{"compound": "V2RuSi6", "space_group": "No. 5", "method": "r2SCAN", "total magnetic moment per atom [μB per atom]": 0.00}
{"compound": "Bi2O3", "space_group": "R3", "method": "r2SCAN", "total magnetic moment per atom [μB per atom]": 0.00}
{"compound": "D022 TaPt3", "space_group": "No. 139", "method": "r2SCAN", "total magnetic moment per atom [μB per atom]": 0.00}
{"compound": "Co3Ni4", "space_group": "No. 139", "method": "r2SCAN", "total magnetic moment per atom [μB per atom]": 1.19}